DFT results

PdF3 (space group P321, No. 150) / vdW-DF-cx (remark: doubtful: it relaxed to a cell whose proportions differ from the given one's by over 8%) / formation energy -1.3 eV per atom [expt.: Pd2F6 (R-3): formation enthalpy -967.4 kJ/mol, or -1.253 eV/atom (298.15 K, fluorine bomb calorimetry)]
BaIn (space group Cmcm), (010) surface, 12.4 Å film / DFT-PBEsol / work function 2.2 eV
TaCrGa (space group C2/m, No. 12), Mn_Cr, 1 out of 12 / DFT (r2SCAN) / lattice constant a 8.520 Å / lattice constant b 5.028 Å / lattice constant c 4.874 Å / change in volume per atom -0.279 %
ordered Cd0.8Zn0.2O(11-20) slab (space group R3m, No. 160), d_slab = 7.0 Å / DFT-PBEsol / mean distance to the nearest neighbour 2.051 Å / distance between the film's outermost nuclei 5.502 Å / shortest distance between two atoms 1.853 Å
Sc2TiB6 (space group P6/mmm, No. 191) / MACE-MPA-0 (machine-learned potential) / lowest optical phonon at the zone centre (negative if imaginary) 226.6 cm⁻¹
hexagonal WSi2 (space group P6_222, No. 180), Ce_W, 1 out of 9 / hybrid DFT (HSE06) / calculated gap between filled and empty levels 0.000 eV
Cd5HgSe6 (space group R3, No. 146), P_Se (site 3 of 4), 1 out of 12 / BEEF-vdW (remark: doubtful: it includes the strain energy of another functional's geometry) / substitution energy 2.1 eV
VMo2 (space group P21/m) / hybrid DFT (HSE06) (remark: doubtful: it includes the strain energy of another functional's geometry) / formation energy -0.1 eV per atom
Na2TlInS4 (space group P2/m), Hg substituting for Tl, 1 in 4 / hybrid DFT (HSE06) / substitution energy 1.2 eV
Sb2AsS2 (space group C2/m), Ru substituting for Sb (3-fold site), 1 in 12 / r2SCAN+D3(BJ) / substitution energy 1.5 eV
ZrTaCo4 (space group F-43m), neutral Zr vacancy, 24-atom cell / HISS / density of states within about 0.4 eV of the Fermi level 0.488 states/eV per atom / spin polarisation near the Fermi level 5.51 % / net spin moment of the cell 24.12 μB / largest spin moment on one atom 2.141 μB
Ba3RuCu2O9 (space group P-3m1, No. 164), neutral V_O (next to 2 Cu), 30-atom cell, chemical potentials of the pure elements / r2SCAN+D3(BJ)-ATM (remark: doubtful: it includes the strain energy of another functional's geometry) / formation energy 0.5 eV
HfPdAu2 (space group Pmmn), (001) surface, 10.0 Å film / DFT-PBEsol / work function 4.7 eV
CaPtPdGa5 (space group Imm2, No. 44) / SevenNet-l3i5 (machine-learned potential) / bulk modulus 70 GPa
CmO2 (space group Fm-3m, No. 225) / SCAN+rVV10 (remark: doubtful) / density of states within about 0.4 eV of the Fermi level 0.563 states/eV per atom / spin polarisation near the Fermi level 100 %
FeCo2Ga (space group Fm-3m, No. 225) / DFT (r2SCAN) / density of states within about 0.4 eV of the Fermi level 0.463 states/eV per atom / spin polarisation near the Fermi level -19.68 % / largest spin moment on one atom 2.960 μB
PdTl2F6 (space group Fm-3m), (110) surface, 6.0 Å film / HSE03 / electron affinity 4.6 eV
CeRh2Ge2 (space group I4/mmm) / DFT-PBEsol / volume 17 Å³ per atom
thortveitite (Sc2Si2O7) (space group C2/m, No. 12), Nb_Sc, 1 out of 6 / r2SCAN+rVV10 (remark: doubtful: it includes the strain energy of another functional's geometry) / substitution energy 4.8 eV
SnPtSe4 (space group P-3m1), neutral Sn-on-Se antisite (site 1 of 4), 48-atom cell, from the pure elements / r2SCAN+D3(BJ) / formation energy 0.5 eV
Y8ZnTe4Se3 (space group R-3m, No. 166), neutral Te_i, calculated in a cell of 32 atoms / DFT (r2SCAN) / density of states within about 0.4 eV of the Fermi level 0.448 states/eV per atom
Fe2AgS3 (space group Cmce, No. 64), Bi_S (4-fold site), 1 out of 12 / DFT (r2SCAN) / density of states within about 0.4 eV of the Fermi level 0.395 states/eV per atom / spin polarisation near the Fermi level -28.57 % / net spin moment of the cell 30.75 μB / largest spin moment on one atom 3.556 μB
ordered PtS0.75Se1.25 (space group Pm, No. 6), isolated sheet, 2-layer-thick film / r2SCAN+D3(BJ) (remark: doubtful) / electron affinity 4.6 eV
Fe3Ni3Pd2 (space group Cmmm) / EAM (force field) / bulk modulus 148 GPa
ordered Rb0.5K0.5ZnP (space group P-3m1, No. 164) / DFT-PBEsol / volume 25 Å³ per atom
Ti4MnSe8(001) slab (space group F-43m, No. 216), d_slab = 5.2 Å / DFT-PBEsol / work function 4.7 eV
ordered Cs0.5Rb0.25K0.25CdP (space group C2/m, No. 12) / MS-PBEl / hole mass (harmonic mean over directions) 0.120 m_e
Sc3Zn4Al2(001) slab (space group C2/m, No. 12), d_slab = 14.5 Å / r2SCAN+D3(BJ)-ATM / work function 3.8 eV
Nb2Co3Zn2(10-11) slab (space group R-3m, No. 166), d_slab = 10.7 Å / SOGGA (remark: doubtful: it includes the strain energy of another functional's geometry) / surface energy 2.6 J/m²
rock-salt GaN (space group Fm-3m, No. 225) / HSE12 / calculated smallest direct gap 4.514 eV [expt.: GaN (2H, P63mc): band gap 3.39 eV (direct)]
MgPbS2 (space group C2/m, No. 12) / WC / mean electron effective mass 0.29 electron masses
orthorhombic CuGeO3 (space group Pmma) / MVS (remark: not the ground state) / largest spin moment on one atom 0.662 μB